First-principles data

compound, case, theory, remark, charge state at the electrode's Fermi level [e], number of Bader electrons that the electrode gains from the defect, "length of the N atom's shortest bond, to Si [Å]", Bader charge of the N atom [e]
N on O's site in a stack of amorphous HfO2 and amorphous SiO2 between TiN(001) electrodes with 1.7 more O per nm², "9.2 Å from the electrode's outer plane at interface 2 (with the amorphous SiO2) and 1.6 Å from the boundary between the oxides, in the amorphous SiO2, at a site bonded to 2 Si, 8.6×10¹³ per cm²", DFT-HSE06, one site in one model, -1, -0.45, 1.680, -2.25